DFT results

tetragonal CsInO₂ in I4̄2d by r2SCAN+rVV10 → enthalpy of formation -1.73 eV per atom